- TiSnO4 (Cmmm): DFT-PBE formation energy -2.28 eV atom⁻¹